When Pt on the Ni site in WNi$_{4}$ [C2/m] (substitution level 1/24) is calculated with HISS, the DOS within ~0.4 eV of E$_{F}$ is 0.457 states/eV per atom.